Simulation summary

Within r2SCAN+rVV10, the etch step (*O)SiF3 + PF3(g) → *OPF2 + SiF4(g) (PF3 breaking the last Si-O back bond; once the site has reacted with 2 HF) on a-SiO2 surface with OH coverage of 4.1 nm⁻² (reacting Si initially has nearest neighbors F at 1.56, 1.57 and 1.57 Å and O at 1.60 Å and loses its bond to the one at 1.60 Å, 1.45 nm² cell) (remark: one patch of a glass that a learned potential made; one site of one small amorphous model; the surface is metastable, as it has a lower form) is found to have a highest occupied level of the slab (before the step, relative to vacuum) of -8.19 eV, a lowest unoccupied level of the slab (before the step, relative to vacuum) of -1.76 eV and a change in the cell's outward dipole (at the transition state, from the surface before the step) of -0.31 e Å.
Within a collision-limit estimate on ωB97M(2)//PBE0-D3(BJ), the gas-phase reaction [Sr(NEt2)2]2 → 2 Sr(NEt2)2 (remark: not checked against measurements) is found to have a log10 of an upper bound on the high-pressure rate constant in s⁻¹ (200 °C) of -4.2, a log10 of an upper bound on the high-pressure rate constant in s⁻¹ (300 °C) of 0.3 and a log10 of an upper bound on the high-pressure rate constant in s⁻¹ (400 °C) of 3.5.
Within binary-encounter-Bethe (BEB) theory on Hartree-Fock orbitals with an ωB97M-V threshold, gaseous IrO2(OH)2 (name: dihydroxodioxoiridium) (remark: not checked against measurements; its ionization threshold is unsure; Hartree-Fock's electronic state may differ from DFT's) is found to have an electron-impact ionization rate coefficient (Maxwellian electrons, kT = 2 eV) of 8.7e-17 m³/s, an electron-impact ionization rate coefficient (Maxwellian electrons, kT = 3 eV) of 8.8e-16 m³/s, an electron-impact ionization rate coefficient (Maxwellian electrons, kT = 5 eV) of 7.4e-15 m³/s and an electron-impact ionization rate coefficient (Maxwellian electrons, kT = 10 eV) of 4.9e-14 m³/s.
Within ωB97M-V//ωB97X-D3(BJ), the gas-phase dissociation GaClI2⁻ → GaI2 + Cl⁻ (remark: not checked against measurements) is found to have a dissociation energy at 0 K of 2.48 eV.